First-principles data

compound & space group & case & theory & remark & result \\
\hline
niobium trialuminide & I4/mmm, no. 139 & vacancy-mediated migration of Be, substitutional on the Al site, paired with V_Al & DFT (r2SCAN) & - & magnetic moment of Be at the transition state 0 Bohr magnetons; relaxation volume at the saddle point -3.7 Å^3; shortest Be-Al interatomic distance at the saddle point 2.32 Å; shortest Be-Nb interatomic distance at the saddle point 2.57 Å \\
excess Be atom in non-crystalline Pd$_{80}$Si$_{20}$ & - & geometry-optimized from the largest cavities, site average & DFT (r2SCAN) & a learned potential made the glass & μ(Be) at the equilibrium site 0 Bohr magnetons; d$_{min}$(Be–X) at rest, X = any neighbouring atom 2.21 Å \\